Simulation summary

Calculations on Cu in fcc Al at the Σ = 11 symmetric tilt boundary, GB plane (113), rotation axis [1-10] (one solute per 0.93 nm² of boundary area) with DFT-r2SCAN (remark: this method missed its lab check) yield an E_seg,min (from a bulk Al substitutional site, negative if bound) of -0.05 eV.